Calculated properties

According to r²SCAN, Mg3MoN4 (Pmn2_1) has a hole mass (along c) of 1.7 m_e, a hole mass (along a) of 2.6 m_e and a hole mass (along b) of 3.0 m_e.

According to r²SCAN, AcScNpO6 (P-31c) has a hole mass (along c) of 38 m_e.

According to r²SCAN, La8MgHf4O20 (Pm) has a hole mass (along b) of 1.4 m_e.

According to r2SCAN+U, Ca6Co3FeO12 (C2) has a hole mass (along [101]) of 2.0 m_e, a hole mass (at 18° from [10−1]) of 5.2 m_e and a hole mass (along b) of 28 m_e.

At the r2SCAN+U level, CoAl2F9 (C2/m) shows a hole mass (at 2° from the normal to the bc plane) of 6.8 m_e and a hole mass (along b) of 21 m_e.

At the r²SCAN level, YBi15O24 (Pm) shows a hole mass (along b) of 3.2 m_e, a hole mass (at 9° from c) of 3.8 m_e and a hole mass (at 9° from the normal to the bc plane) of 5.6 m_e.

At the r2SCAN+rVV10 level, GeCl4 (P21/c) shows a hole mass (at 9° from the normal to the bc plane) of 6.7 m_e, a hole mass (along b) of 9.0 m_e and a hole mass (at 9° from c) of 11 m_e.

At the r2SCAN+rVV10 level, MgPtF6 (C2/m) shows a hole mass (at 8° from [10−1]) of 2.8 m_e and a hole mass (at 8° from [101]) of 3.7 m_e.